Formula	Symmetry	Case	Method	Remark	Result
4H-SiC	P63mc	Mg on Si's site next to a vacancy of C, 4H polytype, charge +1, spin 1/2, on the hexagonal site of Si and the quasi-cubic site of C, about C1 symmetry, nucleus: C with 4 Si at 1.88 to 1.89 Å, 2.91 Å from the atom with the most spin, the 3rd highest in isotropic coupling's size of 3 such	HSE	-	carbon-13 contact hyperfine coupling 11.8 MHz; axial component b of the carbon-13 hyperfine tensor (A∥ = a + 2b) 5.97 MHz; Voronoi atomic spin population ρ 0.054 electrons; l = 0 projected spin population in the atom's PAW sphere 0.003 electrons; site-projected net spin of p character (PAW sphere) 0.032 electrons
CH3N(CH3)CH2CNCH3 adsorbed on the Si-terminated CoSi2(111) surface	-	-	r²SCAN+rVV10//rev-vdW-DF2	the same calculation in rev-vdW-DF2 missed its lab check	formation energy w.r.t. CH4(g) + NH3(g) + H2(g) 4.55 eV
hydrogen outdiffusion at the silicon-terminated (111) surface of C54 TiSi2	-	axes a < b < c, 1.5 H atoms/nm², from its most stable site up to 2.15 Å deep to that on the surface, no tunneling	RPBE + harmonic transition-state theory on rescaled rev-vdW-DF2 geometries and vibrations	not checked against measurements; the clean surface is partly reconstructed; almost no barrier, so only a formal rate	lg(k/s⁻¹) at 200 °C 12.9; lg(k/s⁻¹) at 300 °C 13.0; lg(k/s⁻¹) at 400 °C 13.0
methylated amorphous SiO2 (a model of SiOCH), with 2.8 Si-CH3 and 1.4 OH per nm²	-	reaction tBuCOOH → O2CtBu* + H* (by O-H scission, opening one of the surface's Si-O bonds; tBuCOOH = pivalic acid), 1.45 nm² cell	rev-vdW-DF2//r²SCAN+rVV10	not checked against measurements; one patch of a glass that a learned potential made; the slab may have a lower form	reaction energy to the adsorbed products, relative to the separated reactants -0.70 eV
amorphous In-Zn oxide (In:Zn = 1:1)	-	O atom (bonded to 2 In and 1 Zn; 3.42 Å from the defect) at interstitial H (charge +1; as a hydroxyl; nearest metals Zn at 2.5 Å, Zn at 2.6 Å, Zn at 2.6 Å, Zn at 2.7 Å and Zn at 2.7 Å)	r²SCAN	such values missed their lab check; a learned potential made the glass; the structure isn't a minimum in HSE06; includes a lasting rearrangement of the glass	C_Q(¹⁷O) 4.37 MHz; quadrupolar asymmetry 0.66
HCO on the mixed aluminum/nickel-terminated NiAl (110) surface	-	-	r²SCAN+rVV10//rev-vdW-DF2	the same calculation in rev-vdW-DF2 missed its lab check	formation energy w.r.t. CH4(g) + H2O(g) + H2(g) 1.78 eV
bare molybdenum(110)	-	reaction MoCl5 → MoCl4* + Cl* at a full inhibitor layer of (dimethylamino)trimethylsilane (bound by SiMe3(NMe2) → SiC5H14N* + ½ H2; 2.0 per nm²), slab cell with a surface area of 1.54 nm²	rev-vdW-DF2//r²SCAN+rVV10	not checked against measurements; the inhibitors move aside, over an unknown barrier	reaction energy to the adsorbed products, relative to the separated reactants -6.03 eV
C	Fd-3m	in tension along [111], other stresses relaxed	HSE06 on r²SCAN geometries	on a coarse k-mesh that may miss the band edges	band-gap energy at the highest point of the r2SCAN stress–strain curve 2.01 eV